[LDA] Cs2Al2Br3Cl3 [Fmm2] (remark: doubtful): hole mass (harmonic mean over directions) = 0.603 m_e
[GGA-PBEsol] NbLaBa₂O₆ [C2/m] (remark: doubtful): hole mass (harmonic mean over directions) = 1.436 m_e
[PBE+D3(BJ)] MoWS₂Se₂ [P6̄m2]: hole mass (harmonic mean over directions) = 0.760 m_e
[GFN1-xTB (tight binding)] 2H-carborundum [P6₃mc], +1.5% shear strain between [1-100] and [0001]: hole mass (harmonic mean over directions) = 1.052 m_e, energy relative to the unstrained cell = 0.852 meV/atom, shear stress = 1.606 GPa [measured: unstrained SiC (phase not stated): hole mass = 1 m_e]
[GGA-PBEsol] wurtzite gallium monophosphide [P6₃mc], +1.5% biaxial strain in the (0001) plane: hole mass (harmonic mean over directions) = 0.256 m_e, energy relative to the unstrained cell = 5.506 meV/atom, mean in-plane stress, positive in tension = 2.851 GPa [measured: unstrained GaP (F-43m): hole mass = 0.6 m_e (single value)]
[GGA-PBE] Zn₂CdTe₃ [P3m1], +2% uniaxial strain along [1-100], other dimensions held: hole mass (harmonic mean over directions) = 0.165 m_e, energy relative to the unstrained cell = 2.560 meV/atom, uniaxial stress, positive in tension = 1.277 GPa
[GGA-PBE] SrHfMoO6 [F-43m] (remark: doubtful): hole mass (harmonic mean over directions) = 1.548 m_e
[GGA-PBE] Mn₂LiN₂F₂ [Cm], +1% biaxial strain in the (001) plane, other dimensions held (remark: not the ground state; doubtful: the gap is so narrow that the bands may be inverted): hole mass (harmonic mean over directions) = 6.407 m_e
[GGA-PBEsol] Zr₃Ge₃N₈ [R3] (remark: doubtful): hole mass (harmonic mean over directions) = 2.486 m_e
[GGA-PBE] Al₆InPAs₆ [Imm2], on the lattice of GaAl6PAs6: hole mass (harmonic mean over directions) = 0.269 m_e
[GGA-PBE] MoWTe₄ [Pmmn] (remark: doubtful): hole mass (harmonic mean over directions) = 1.429 m_e
[PBE+D3(BJ)] In3Se2S [Cm], -1.5% biaxial strain in the (001) plane: hole mass (harmonic mean over directions) = 0.211 m_e, energy relative to the unstrained cell = 3.320 meV/atom, mean in-plane stress, positive in tension = -1.256 GPa
[GFN1-xTB (tight binding)] AlB3N4 [Imm2], at 2 GPa (remark: doubtful): hole mass (harmonic mean over directions) = 1.321 m_e
[r²SCAN] SnTi₂PbO₆ [P4/mmm], at 1.5 GPa: hole mass (harmonic mean over directions) = 0.423 m_e
[GGA-PBEsol] Mg₅S₄Se [R3m]: hole mass (harmonic mean over directions) = 0.688 m_e
[GGA-PBE] KH2PO3S [Cm], +1% biaxial strain in the (100) plane: hole mass (harmonic mean over directions) = 7.418 m_e, energy relative to the unstrained cell = 0.283 meV/atom, mean in-plane stress, positive in tension = 0.300 GPa
[GGA-PBEsol] zinc-blende aluminum monophosphide [F4̄3m], on the lattice of GaP: hole mass (harmonic mean over directions) = 0.346 m_e
[GFN1-xTB (tight binding)] GeSi₅N₈ [I4̄] (remark: doubtful): hole mass (harmonic mean over directions) = 2.354 m_e
[GGA-PBEsol] In2Ga3Al3N8 [Pm], -2% biaxial strain in the (001) plane: hole mass (harmonic mean over directions) = 0.594 m_e, energy relative to the unstrained cell = 11.56 meV/atom, mean in-plane stress, positive in tension = -7.800 GPa
[GGA-PBEsol] MgZn3S2Se2 [P3m1]: hole mass (harmonic mean over directions) = 0.331 m_e
[AM05] Ba2CaTi3O9 [Cmmm], +1.2% shear strain between [001] and [100]: hole mass (harmonic mean over directions) = 1.105 m_e
[revPBE] Pb3Ti2SiO9 [P4/mmm]: hole mass (harmonic mean over directions) = 0.462 m_e
[GGA-PBE] Li4AgF5 [C2/m] (remark: doubtful): hole mass (harmonic mean over directions) = 8.617 m_e
[GGA-PBEsol] barium indium tantalate [P4/mmm], -1% biaxial strain in the (110) plane (remark: doubtful): hole mass (harmonic mean over directions) = 0.621 m_e